Computed values

Compound; Case; Theory; Average O-Ga bond length to the surface before the kick [Å]; pre-kick Bader charge of the kicked O [e]; Average QTAIM charge of the Ga atoms directly bonded to it before the impulse [e]
rearranged form of fluorinated β-Ga2O3(010), with terminal F and bridging F; recoil ejection of O from the surface, kick along the outward normal to the O atom, which has 3 O-Ga bonds to the surface and lies 1.75 Å below the highest atom, 1.37 nm² cell at 0 K; r2SCAN; 1.89; -1.27; 2.00